HfCrN2 (P-6, hexagonal) by SevenNet-l3i5 (machine-learned potential) -> stiffness matrix element C44 49.36 GPa, Poisson's ratio (Voigt–Reuss–Hill average) 0.397, polycrystalline longitudinal sound velocity 5.257 km/s, S-wave velocity of the polycrystalline material 2.171 km/s, elastic Debye temperature θD 328.4 K
Fe3Ni3AlSb (Amm2, orthorhombic) by PBE -> DOS near EF (about ±0.2 eV) 0.774 states/eV per atom, spin polarization P close to the Fermi level -29.21 %, maximum atom-resolved spin moment 2.029 μ_B